| Compound | Case | Method | Remark | Standard deviation of the defect formation energy across sites (q = +1) [eV] |
|---|---|---|---|---|
| O-site F dopant in low-density a-InGaZnO4 (5.53 g/cc) | Fermi level at the conduction-band minimum, relative to ½F2 and ½O2 | HISS | a learned potential made the glass; not checked against measurements | 0.44 |